{"formula": "reaction Me-amd* → CH3NC(CH3)NCH2* + H* on Ru(10-15) precovered with 23.6 B per nm²", "case": "1.35 nm² cell, Me-amd: N,N'-dimethylacetamidinate", "xc": "harmonic transition-state theory on optB88-vdW//rev-vdW-DF2", "remark": "the same calculation in rev-vdW-DF2 missed its lab check on clean surfaces' barriers; the surface itself rearranges; the layer rearranges into a higher form than its reference, and a lower one may exist; the barrier may be far too high, as the path may not begin at the reactant's lowest pose; the search may have missed a lower arrangement of the layer; the barrier may be too low, as DFT didn't follow the whole path", "log10 of the forward rate constant in s⁻¹ (200 °C)": -2.0, "log10 of the forward rate constant in s⁻¹ (300 °C)": 0.5, "log10 of the forward rate constant in s⁻¹ (400 °C)": 2.3}
{"formula": "aqueous cleavage of the Zn-O bond of Zn(OH)(H2O)2-OIn(OH)2(H2O) (a cluster model of an oxide of In, Ga, Zn or Sn, such as IGZO or ITO) by H2O2 (keeping its O-O bond)", "case": "3 additional explicit waters, etchant concentration 1 mol/L, via initial coordination of the entering group to the metal", "xc": "PBE0-D3(BJ)/SMD//B3LYP-D4", "remark": "this method missed its lab check; includes the metal's uptake of water; the metal may hold too few waters; forms with a further bridge, which can be much lower, were left out", "Gibbs energy of the reactant complex relative to the separated reactants (25 °C) [kJ/mol]": -2.0, "Gibbs energy of the first transition state relative to the separated reactants (Zn-O forms, 25 °C) [kJ/mol]": 8.6, "Gibbs energy of the first intermediate relative to the separated reactants (with the bond whole and a new group other than water on the metal, 25 °C) [kJ/mol]": 0.5, "Gibbs energy of the second transition state relative to the separated reactants (H transfer, 25 °C) [kJ/mol]": 6.7, "Gibbs energy of the second intermediate relative to the separated reactants (with the bond whole and a new group other than water on the metal, 25 °C) [kJ/mol]": 0.7, "Gibbs energy of the third transition state relative to the separated reactants (Zn-O breaks, 25 °C) [kJ/mol]": 29.7}